First-principles data

Compound  Space group  Functional  Magnetic moment [Bohr magnetons per atom]
La$_{2}$OC$_{2}$N$_{4}$  C2/c  r2SCAN  0.00
Ta$_{4}$In$_{11}$F$_{24}$  P-1  r²SCAN+rVV10  0.00
AuRb  P4$_{2}$/nmc  r2SCAN  0.00
BaSiF6  R-3m  r2SCAN  0.00
AlAuCl$_{4}$  P-42c  HSE06+D3  0.00
LiTe  Imm2  r²SCAN+rVV10  0.00
NiYbH$_{2}$  P4/mmm  r2SCAN  0.00
GaHg$_{2}$Ag$_{3}$O$_{2}$  P-3m1  r2SCAN  0.00
ZnAu2Br4  Ima2  r²SCAN+rVV10  0.00
BiNa$_{6}$TeF  Cmcm  r2SCAN  0.00
Sr$_{2}$Ge$_{2}$SeS$_{3}$  P2$_{1}$  r²SCAN+rVV10  0.00
CdMg$_{2}$Ca$_{2}$  I4/mmm  PBEsol  0.00
ScKH$_{2}$O  P4/mmm  r2SCAN  0.00
MoTl$_{4}$O$_{5}$  C2  r2SCAN  0.00
BeCsB$_{3}$N$_{4}$  P6$_{3}$/mmc  r2SCAN  0.00
TaNS  Pmmn  r²SCAN+D4  0.00
BiBa$_{2}$TlS$_{4}$  Cm  r²SCAN+rVV10  0.00
TaHf$_{2}$N$_{3}$  R3m  r2SCAN  0.00
NbTaSe$_{6}$  P2$_{1}$/m  PBE  0.00
MoRbCsO$_{4}$  P-3m1  r2SCAN  0.00
RhLiGeO$_{4}$  Imma  r2SCAN  0.00
LaTeI  Pmmn  r2SCAN  0.00
monoclinic MoRb3N3  C2/m  r2SCAN  0.00
In$_{2}$Au  Fm-3m  r2SCAN  0.00
AlB$_{2}$P$_{3}$O$_{12}$  P1  r2SCAN  0.00
GaTe$_{4}$NH$_{2}$  P1  HSE06+D3  0.00
Bi2O2S  Pnnm  r2SCAN  0.00
CsLuMo2O8  P-3m1  r2SCAN  0.00
HgZnCl4  I-4  r²SCAN+D4  0.00
NiSc  Pm-3m  PBE  0.00
alpha-quartz SiO2  P3221  PBE0  0.00
HgMg$_{4}$O$_{5}$  R-3m  r2SCAN  0.00